Calculated properties

Compound & Space group & System & Theory & Remark & Result \\
\hline
wurtzite GaN & No. 186 & complex of Mn on the Ga site and a vacancy on the Ga sublattice ($\mathrm{Mn_{Ga}}$–$\mathrm{V_{Ga}}$), net spin 5 μB at charge 0 and 4 μB at charge -1 & HISS & the spin is unsure; such barriers missed their lab check, and real ones can be far lower & hole capture barrier from Marcus theory (initial charge state -1) 0.45 eV \\
Si substituting for Ti at the coincidence interface of C54 TiSi2(001) with Si-terminated 3C-SiC(111) & - & most stable site, one antisite atom per 0.59 nm², matched at 3:7 surface cells, rotated by 10.7°, SiC strained by 1.6% and 1%, with a the shortest axis and c the longest & DFT (r2SCAN) & an idealized interface, with no sites tried inside the SiC & distance from the Si antisite atom to the nearest other Si atom 2.41 Å; r$_{min}$(Si-Ti), measured from the antisite atom 2.56 Å; r$_{min}$(Si-C), measured from the antisite atom 3.14 Å; q$_{Bader}$(Si antisite) -0.50 e; Voronoi-partitioned volume per atom for the Si antisite atom 14.8 Å3 \\